Computed values

1. (101) surface of α-cristobalite SiO2 with 4.9 Q³ silanols per nm², reaction Ge-O-H* + ZrCl4 → Ge-O-ZrCl3* + HCl (next cycle's ligand exchange; following O-H* + GeCl4 → O-GeCl3* + HCl and then O-GeCl3* + H2O → O-GeCl2(OH)* + HCl and then O-GeCl2(OH)* + H2O → O-GeCl(OH)2* + HCl and then O-GeCl(OH)2* + H2O → O-Ge(OH)3* + HCl; the grafted Ge is bonded to one O of the surface), in-plane supercell area of 1.63 nm²: r2SCAN+rVV10 slab HOMO energy vs. vacuum before reaction -8.07 eV, vacuum-referenced LUMO level of the slab prior to the reaction -1.61 eV, change in outward dipole moment per cell from the initial surface to the transition state -0.44 e Å